Computed values

Q: What does HSE12s give for the (001) surface of FeTeO3F (P21/c) (12.3 Å film) (remark: not the ground state)?
A: The computed energy gap is 3.20 eV.

Task: estimate the HSE12s result for the (110) surface of ZrCu2Zn (Fm-3m) (6.5 Å film).
Answer: computed energy gap 0.00 eV